Within MS-PBEl, ZnTiO3 in R-3 (R-3 order with 38% unlike pairs) (remark: doubtful: it includes the strain energy of another functional's geometry) is found to have a heat of formation of -2.30 eV/atom.